Computed values

triclinic CoMnO₁₂V₄ (P1, #1) by r2SCAN+U => net magnetization 0.38 T
tetragonal Li₃O₄Pa (I4/mmm, #139) by r2SCAN shifted to the HSE06 gap => index of refraction at 589 nm for light polarized perpendicular to the c-axis 1.89, refractive index nc at 589 nm 1.98